Crystal  Symmetry  System  Method  BEEF-vdW adsorption energy of CO [eV]
V4SiC2  Cmcm  (130) face  BEEF-vdW, on RPBE's structures  -1.54
InZr2N  P6_3/mmc  (10-10) face  BEEF-vdW, on RPBE's structures  -1.30